[HSE06] Cu₂ZnBr₄ (P4̄2m, No. 111): average volume per atom = 26.5 Å^3/atom
[BEEF-vdW] Ti₄FeRh (P4/mmm, No. 123), (101) slab, 5.7 Å slab: D(E) averaged from about 0.2 eV below to about 0.2 eV above EF = 1.086 states/eV per atom
[PET-OMat-S (machine-learned potential)] BaSrW₂O₈ (I4̄, No. 82): bulk modulus B0 = 57 GPa
[r2SCAN] Cs₂PbBr₄ (C2/m, No. 12), (100) slab, 12.5 Å slab: calculated direct gap Eg,dir = 3.655 eV